Sr2Au2PAs (P-6m2), +2.4% uniaxial strain along [11-20], other dimensions held by PBEsol → strain energy per atom 6.296 meV per atom, uniaxial stress (tension positive) 3.574 GPa
HgZnSe2 (Cm, No. 8), -1.5% uniaxial strain parallel to [11-20] by Stillinger-Weber (force field) → strain energy per atom 1.288 meV per atom, uniaxial stress (tension positive) -1.073 GPa